{"formula": "bilayer of PtSSe (Se-Pt-S from the bottom) on HfS₂ in AbC BaC stacking", "case": "sites lettered from the bottom, anions in capitals, strained to a common lattice", "xc": "r²SCAN+rVV10", "remark": "not checked against measurements", "valence band maximum relative to the vacuum above (at 0.41 of the way from Γ to K) [eV]": -6.663, "share of the valence band maximum on layer 1 from the bottom [%]": 2, "share of the valence band maximum on layer 2 from the bottom [%]": 98, "conduction band minimum relative to the vacuum above (at M) [eV]": -5.964, "share of the conduction band minimum on layer 1 from the bottom [%]": 99, "share of the conduction band minimum on layer 2 from the bottom [%]": 1}
{"formula": "(001)-oriented polar orthorhombic Hf₀.₅Zr₀.₅O₂ (space group Pca2_1) between short-circuited titanium-terminated TiN(111) electrodes", "case": "8 cation planes thick, ordered alloy, rock-salt TiN strained to fit the film, abrupt single-domain model, polarization counted from cubic fluorite, with W in place of all the outermost cations and 1 O added for each outermost cation at its top interface, polarized away from the top interface, planes counted from the interface that the polarization points away from", "xc": "r²SCAN+rVV10", "remark": "not checked against measurements; the film became distorted at an interface", "mean cation Bader charge in cation plane 1 [e]": 2.25, "mean cation Bader charge in cation plane 2 [e]": 2.67, "mean cation Bader charge in cation plane 3 [e]": 2.68, "mean cation Bader charge in cation plane 4 [e]": 2.67, "mean cation Bader charge in cation plane 5 [e]": 2.67, "mean cation Bader charge in cation plane 6 [e]": 2.65}
{"formula": "Mn substituting for Al at the coincidence interface of RuAl(110) with Si-terminated 3C-SiC(111)", "case": "substituting on the most open Al site, one solute atom per 1.64 nm², matched at 13:20 surface cells, rotated by 16.1°, SiC strained by 0.8% and -1.3%", "xc": "r2SCAN", "remark": "not checked against measurements; an idealized interface, with no sites tried inside the SiC", "segregation energy from a substitutional site in bulk RuAl (negative if bound) [eV]": 0.12}
{"formula": "wurtzite Al₀.₇₅Sc₀.₂₅N doped with O (6.25% of anion sites), charge-compensated by cation vacancies (2.08% of cation sites)", "case": "(0001) film at +3% biaxial strain, one quasi-random Al35Sc12N45O3 cell, uniform polarization reversal through the layered hexagonal structure", "xc": "LDA", "remark": "the same calculation in r2SCAN+rVV10 missed its lab check; real films switch at far lower fields", "intrinsic coercive field from the path's steepest slope (forward) [MV/cm]": 10.3, "intrinsic coercive field from the path's steepest slope (backward) [MV/cm]": 9.0}
{"formula": "excess Au atom in non-crystalline NbN", "case": "relaxed from the largest voids, mean over sites", "xc": "PBEsol on r²SCAN geometries", "remark": "the same calculation in r2SCAN missed its lab check; a learned potential made the glass; the glass settled further at some sites; single hops understate the barrier to diffusion", "barrier of the easiest single hop [eV]": 2.27, "solution energy at the easiest hop's saddle (against bulk Au) [eV]": 3.52}
{"formula": "reaction Rh(CH2CHCHCH2)(Cp)* → Rh(Cp)* + CH2CHCHCH2* on Rh(111) precovered with 12.7 H per nm²", "case": "1.57 nm² cell", "xc": "harmonic transition-state theory on optB88-vdW//rev-vdW-DF2", "remark": "the same calculation in rev-vdW-DF2 missed its lab check on clean surfaces' barriers; an adsorbate's ring lies on the surface, and has nearly left its metal; an adsorbed state may be short-lived; no saddle was found on the path; may be too fast, as any rise to the separated fragments isn't counted", "log10 of the forward rate constant in s⁻¹ (200 °C)": 0.8, "log10 of the forward rate constant in s⁻¹ (300 °C)": 3.6, "log10 of the forward rate constant in s⁻¹ (400 °C)": 5.6}
{"formula": "amorphous gallium-zinc oxide (5:1 Ga:Zn)", "case": "Ga atom (bonded to 5 O; 3.99 Å from the defect) at an O vacancy (charge +2; the missing O was bonded to 3 Ga; nearest metals Ga at 1.9 Å, Ga at 2.2 Å, Ga at 2.3 Å, Ga at 3.0 Å and Ga at 3.5 Å)", "xc": "LAK on r²SCAN geometries", "remark": "such values missed their lab check; a learned potential made the glass", "quadrupole coupling C_Q of ⁷¹Ga [MHz]": -10.9}
{"formula": "Co(CO)₃(NO)* → Co(CO)₂(NO)* + CO* on H-precovered, Si-terminated CoSi₂(111) (8.1 H/nm²)", "case": "1.12 nm² cell", "xc": "harmonic transition-state theory on RPBE//rev-vdW-DF2", "remark": "counts from the reactant's rearranged layer; the top may be too high, as its layer is in a higher form than the reactant's; any barrier to entering the layer is left out; may be too fast, as any rise to the separated fragments isn't counted", "log10 of the reaction probability per collision from the gas (300 °C, if the layer doesn't block it)": -17.5}
{"formula": "initially bare Ru(10-10), after adsorbing 13.1 I per nm²", "case": "0.92 nm² cell", "xc": "r²SCAN+rVV10", "remark": "a rebuilt layer, which a real surface needn't reach; its electronic state is in doubt; r2SCAN+rVV10's magnetism here may be an artefact", "mean Bader charge (added I bonded to 3 Ru) [e]": -0.06, "mean I-Ru bond length (added I bonded to 3 Ru) [Å]": 2.701}
{"formula": "amorphous In-Zn oxide (In:Zn = 2:1)", "case": "H atom (neighbours In at 1.82 Å (which has 4 O), In at 1.89 Å (3 O); nearest O at 2.65 and 2.82 Å) at an O vacancy holding two H (charge 0; as two H on metals; the missing O was bonded to 4 In; nearest metals In at 1.7 Å, In at 2.4 Å, In at 2.4 Å, In at 2.8 Å and Zn at 3.7 Å)", "xc": "LAK on r²SCAN geometries", "remark": "such values missed their lab check, which had only other elements; a learned potential made the glass; includes a lasting rearrangement of the glass", "quadrupole coupling C_Q of ²H [MHz]": 0.062, "field-gradient asymmetry η": 0.28}
{"formula": "amorphous oxide with a metal composition of In:Ga:Zn = 10:1:1", "case": "O atom (bonded to 3 In; to 4 In without the defect; 3.25 Å from the defect) at an O vacancy holding one H (charge -1; as H on metal; the missing O was bonded to 3 In; nearest metals In at 1.8 Å, In at 2.2 Å, In at 2.2 Å, In at 2.9 Å and In at 3.6 Å)", "xc": "LAK on r²SCAN geometries", "remark": "such values missed their lab check; a learned potential made the glass; it may ionize in a larger cell; metals trap two of the electrons, and in HSE06 such forms are almost never as stable as charge +1; the sign means little, as η is near 1", "quadrupole coupling C_Q of ¹⁷O [MHz]": -2.55}
{"formula": "2H-MoSe2 (P63/mmc) with C on 2.08% of the Se sites (6.7×10²⁰ cm⁻³)", "case": "bulk layered crystal, periodic array of neutral dopants, at the undoped r2SCAN+rVV10 lattice, no spin-orbit coupling", "xc": "TASK on r²SCAN+rVV10 geometries", "remark": "not checked against measurements", "band velocity relative to the undoped band's (corrected for the array's band folding, valence band, at the level that one hole per dopant would reach)": 0.73, "spectral weight kept by the unfolded band (valence band, at the level that one hole per dopant would reach) [%]": 86, "share of the band on C (valence band, at the level that one hole per dopant would reach) [%]": 0.9, "share of the band on the replaced atom before doping (valence band, at the level that one hole per dopant would reach) [%]": 0.5}